Simulation summary

r2SCAN on HSE06 geometries run on bixbyite In₂O₃, Sc on the In site (Sc_In), charge +1, spin 1/2, on the In site with 6 O at a mean 2.19 Å, about C1 symmetry, nucleus: In with 6 O at 2.12 to 2.21 Å, 2.21 Å from the atom with the most spin (remark: the isotropic part lacks core polarization) finished: isotropic ¹¹⁵In hyperfine coupling a = -119 MHz, axial ¹¹⁵In hyperfine coupling b (A∥ = a + 2b) = -3.16 MHz
HSE run on InGaZnO₄ (space group No. 10), Ga-N pair (Ga_Zn–N_O), Ga and Zn ordered in rows, charge +1, spin 1/2, on the O site with 2 Ga and 2 Zn at a mean 2.03 Å, about Cs symmetry, nucleus: In with 6 O at 2.14 to 2.22 Å, 3.22 Å from the atom with the most spin (remark: the isotropic part lacks core polarization) finished: isotropic ¹¹⁵In hyperfine coupling a = -22.1 MHz, axial ¹¹⁵In hyperfine coupling b (A∥ = a + 2b) = -0.33 MHz